{"formula": "Cs4KCuBi2", "sg": "R-3m, #166", "xc": "r²SCANh", "remark": "doubtful: it includes the strain energy of another functional's geometry", "enthalpy of mixing ΔH_mix from the R-3m end members Cs5CuBi2 and K5CuBi2 [meV atom⁻¹]": 35.24}